crystal & symmetry & case & functional & remark & result \\
\hline
amorphous HfO₂ with a surface OH density of 6.7 nm⁻² & - & O atom (bonded to S, and to Hf of the surface) of intact adsorbed SO2, adsorption density 0.84 nm⁻² & HSE06 ΔSCF on r²SCAN+rVV10 geometries & not checked against measurements; one small patch, and a learned potential made the glass & O 1s binding energy shift relative to O bonded to S in gas-phase SO₂ -4.19 eV \\
amorphous GeS₂ with one added Ni atom & - & q = 0, mean over supercells & r²SCAN & a learned potential made the glass; the guest binds to a flaw of the glass in some cells & Ni Bader charge, initial configuration of migration 0.59 e; total magnetisation at the starting point of the migration path 1 Bohr magnetons; d_min(Ni–X), X = any atom, migration initial state 2.23 Å; strain energy of the amorphous host at the initial state of the hop 1.27 eV \\
a-InGaZnO (In:Ga:Zn = 1:3:6) & - & O atom (bonded to 1 Ga and 3 Zn; 3.33 Å from the defect) at interstitial H (charge +1; as a hydroxyl; nearest metals Zn at 2.2 Å, Zn at 2.4 Å, Ga at 2.4 Å, In at 2.7 Å and Zn at 2.8 Å) & r²SCAN & such values missed their lab check; a learned potential made the glass & C_Q(¹⁷O) -2.45 MHz; η_Q 0.84 \\
amorphous InGaZnO₄ surface with 6.9 OH groups per nm² & - & band of the O-H stretch of OH bonded to Al (one mode per cell) at the reacting site after the step O-AlMe(OiPr)* + H2O → O-Al(OH)(OiPr)* + CH4 (earlier: AlMe2(OiPr) monomer binds at O-H and loses Me as CH4), slab model with a cell area of 1.2 nm² & GGA-PBEsol & such values missed their lab check in r2SCAN+rVV10; one small patch, and a learned potential made the glass; the product may have lower forms & ν̃_harm 3804 cm^-1 \\
RuAl & Pm3̄m & ruthenium atoms randomly occupying aluminum lattice sites, 24% of Al sites or 11.8 defects per 100 total sites, initial magnetic moments parallel & GGA-PBEsol & some moments ended antiparallel, which may not be the lowest order & site-averaged absolute magnetic moment 0.07 Bohr magnetons; largest local magnetic moment magnitude 1.33 Bohr magnetons \\
initially bare Ag(111), after adsorbing 6.9 O per nm² & - & 0.86 nm² cell & r²SCAN+rVV10 & a rebuilt layer, which a real surface needn't reach; from a provisional projection & pre-modification mean ICOHP of the Ag-Ag back bonds that survive, at surface Ag that becomes bonded to 2 added O -0.62 eV; ⟨ICOHP⟩ of intact Ag–Ag backbonds, after modification, surface Ag with 2 added O -0.39 eV \\
GaSb & - & Clᵢ diffusion, path: the lowest for long-range travel, charge -1 & HSE & a rival form or path lies close; not checked against measurements & migration volume (positive if pressure raises the barrier) 0.3 Å³; strain derivative of the migration barrier for biaxial strain in the (001) plane (tensile positive) -1 meV/%; minimum strain derivative of the migration barrier over orientations, uniaxial stress along [110] (tensile strain positive) -51 meV/%; (∂E_m/∂ε)_max over orientations, uniaxial stress along [110], tension positive 50 meV/% \\
BiSbTe₃ & P2/m & Ruᵢ defect, ordered alloy & r²SCAN+rVV10 & the spin is unsure; a lower state may be missing & number of singly occupied orbitals in the +2 charge state 0.0; number of singly occupied orbitals in the +1 charge state 1; number of singly occupied orbitals in the -2 charge state 0.0; local magnetic moment on the Ru atom in charge state +1, within its PAW sphere 0.46 Bohr magnetons \\
model 3 of the SiO₂/Si(001) interface & - & Si atom (bonded to 3 Si at 2.30 to 2.42 Å; 2.5 Å from the defect's centre; 2.3 Å into the Si from the interface) at a Si vacancy with added 2 H (charge -1; spin moment 1 μB; 3.4 Å into the Si from the interface) in a stack & HSE & one small model of the interface & ground-state intrinsic atomic orbital (IAO) charge on the silicon atom -0.23 e \\
corundum (Al₂O₃) & - & Moᵢ defect, charge +2, spin 1, about S6 symmetry, nucleus: O with 4 Al at 1.81 to 1.98 Å, 4.47 Å from the atom with the most spin, mean of 6 alike & r²SCAN on HSE06 geometries & in a test radical the isotropic part was over 25% off the all-electron value & a_iso(¹⁷O) -0.30 MHz; axial component of the ¹⁷O hyperfine tensor, (A∥ − A_iso)/2 -0.17 MHz \\
δ-phase ZnCl₂(100) & - & reaction Zn(OH)2* → Zn vacancy + Zn(OH)2(g) at a top Zn atom (originally bonded to 4 Cl), in-plane supercell area: 1.82 nm2 & ωB97M-V//r²SCAN+rVV10 & not checked against measurements; a state may be metastable & desorption energy of the volatile etch product 3.62 eV \\
the reaction Hf(CH3O)(MeCp)2* → Hf(CH3O)(MeCp)* + (MeCp)* on Si-terminated HfSi(210) (axes b < c < a) & - & - & harmonic transition-state theory on optB88-vdW//rev-vdW-DF2 & the same calculation in rev-vdW-DF2 missed its lab check on barriers; DFT didn't follow the whole path & log10 of the forward rate constant in s⁻¹ at 200 °C 6.6; log10 of the forward rate constant in s⁻¹ at 300 °C 7.7; log10 of the forward rate constant in s⁻¹ at 400 °C 8.6; base-10 logarithm of the per-site reverse rate constant in s⁻¹ at 300 °C and unit coverages 4.0 \\
pristine Ru(0001) & - & band of the N-H stretch of NH bonded to three Ru (one mode per cell) at the reacting site after the step NH2* → NH* + H* (earlier: NH2 is adsorbed alone), slab model with a cell area of 1.0 nm² & rev-vdW-DF2 & the product may have lower forms & mean bond length ⟨r⟩ of the stretching bonds 1.029 Å \\
Lu₂Ni₂In & Cmmm & in the setting with a < b & r²SCAN + Boltzmann transport & this method missed its lab check & a-axis phonon-limited resistivity at 295 K 10.2 micro-ohm cm; electrical resistivity due to phonon scattering at 295 K, current along b 33.2 micro-ohm cm; ρ_c(295 K), phonon-limited 12.3 micro-ohm cm; direction-averaged phonon-limited resistivity at 295 K 14.3 micro-ohm cm \\
bare hexagonal La2O3(0001) & - & C atom (in CHO2; bonded to H and 2 O) of reacted HCOOH (split into CHO2 (on La) and H (on O)), coverage 0.83 per nm² & r²SCAN ΔSCF on r²SCAN+rVV10 geometries & its lab check passed, but had no case like this; other products may be lower; a little less sure, as it converged slowly & C 1s binding energy (referenced to the vacuum level of the adsorbate-free surface, calibrated to one measured line) 293.03 eV \\
a-InGaZnO (In:Ga:Zn = 3:1:1) & - & In atom (bonded to 5 O; 2.93 Å from the defect) at interstitial H (charge -1; as a hydroxyl; nearest metals Zn at 2.6 Å, In at 2.9 Å, In at 2.9 Å, Ga at 3.0 Å and In at 3.1 Å) & LAK on r²SCAN geometries & such values missed their lab check, which had only other elements; a learned potential made the glass; it may ionize in a larger cell; metals trap two of the electrons, and in HSE06 such forms are almost never as stable as charge +1 & ¹¹⁵In NMR quadrupolar coupling parameter C_Q -145 MHz \\